- niobium(II) sulfide in P-6m2, no. 187, +0.75% uniaxial strain along [1-100]: hybrid DFT (HSE06) electronic density of states near the Fermi level (within about 0.2 eV) 0.514 states/eV per atom, mean magnitude of the group velocity on the Fermi surface 6.779 10⁵ m/s, strain energy 0.652 meV atom⁻¹, stress along the uniaxial loading direction (positive for tension) 1.778 GPa
- fluorite-type cobalt disilicide in Fm-3m, no. 225: PBEsol+SOC electronic density of states near the Fermi level (within about 0.2 eV) 0.340 states/eV per atom, mean magnitude of the group velocity on the Fermi surface 7.518 10⁵ m/s
- Bi3Se4 in R-3m: hybrid DFT (HSE06) electronic density of states near the Fermi level (within about 0.2 eV) 0.346 states/eV per atom
- AuAgCl5 in C2/m: SG4 (remark: doubtful: the cells may differ in a second way, such as a distortion that only some of them made, so their differences needn't come from the stated change) electronic density of states near the Fermi level (within about 0.2 eV) 0.196 states/eV per atom
- MgLaIrGe2 in I-4m2, no. 119, +2.4% uniaxial strain along [001]: DFT (LDA) electronic density of states near the Fermi level (within about 0.2 eV) 0.500 states/eV per atom
- CaCu3Si2 in P6/mmm, no. 191: hybrid DFT (HSE06) electronic density of states near the Fermi level (within about 0.2 eV) 0.302 states/eV per atom
- Y3In4Al2 in C2/m, no. 12: HISS (remark: doubtful) electronic density of states near the Fermi level (within about 0.2 eV) 0.265 states/eV per atom
- L11 PtCu in R-3m, -1.5% uniaxial strain along [11-20]: DFT (LDA) electronic density of states near the Fermi level (within about 0.2 eV) 0.403 states/eV per atom, mean magnitude of the group velocity on the Fermi surface 7.757 10⁵ m/s, strain energy 2.989 meV atom⁻¹, stress along the uniaxial loading direction (positive for tension) -4.875 GPa
- Ti4Ni in I4/m: DFT-PBEsol (remark: doubtful: the average over energy may be far from the value at the Fermi level itself, and can even change the other way) electronic density of states near the Fermi level (within about 0.2 eV) 1.306 states/eV per atom
- CuSiS2Se in C2/m, no. 12: r²SCAN+rVV10 electronic density of states near the Fermi level (within about 0.2 eV) 0.597 states/eV per atom
- Fr2PtF5 in P4/mmm, no. 123: mTASK electronic density of states near the Fermi level (within about 0.2 eV) 0.057 states/eV per atom
- PdCu5Sn2 in Pmm2, no. 25: DFT-PBEsol electronic density of states near the Fermi level (within about 0.2 eV) 0.304 states/eV per atom